Computed values

the aqueous cleavage of the Si-O bond of Si(OH)2(O⁻)-OSiH3 (a cluster model of SiO2 in an alkali) by HF (extra explicit waters: 3, etchant: 1 M, mechanism: associative) was studied in DLPNO-CCSD(T)/CBS//B3LYP-D4 plus ωB97M-V/SMD solvation (remark: this method missed its lab check; the change with temperature is unreliable), where its log10 of the Eyring rate constant per bond (s⁻¹) at 80 °C and 1 M etchant equals 6.5.